crystal; symmetry; system; theory; result
InP; F-43m; P vacancy at the In core of the 30° Shockley partial, Burgers vector 1/6⟨112⟩, line along ⟨110⟩, glide plane (111), core structure: glide set, with its core atoms paired along the line, one defect per 16.7 Å of line; DFT (r2SCAN); "distance of the lowest-energy site from the dislocation core centre, charge state +1 2.2 Å; percentage excess in Voronoi volume, in the pristine core, at its preferred site in charge state +1 -0.8 %"
ZnSe; F-43m; Zn vacancy at the Se core of the 30° Shockley partial, Burgers vector 1/6⟨112⟩, line along ⟨110⟩, glide plane (111), lowest core structure found, one defect per 16.0 Å of line; DFT (r2SCAN); "distance of the lowest-energy site from the dislocation core centre, charge state 0 3.3 Å; percentage excess in Voronoi volume, in the pristine core, at its preferred site in charge state 0 -0.8 %"
cubic Ir; #225; sulfur replacing iridium at the 60-degree (1/2)⟨110⟩ dislocation, dislocation with b = 1/2⟨110⟩ lying along ⟨110⟩ in the (111) slip plane, defect–image distance 8.1 Å along the line; DFT (PBEsol); lowest-energy site to core center distance 3.8 Å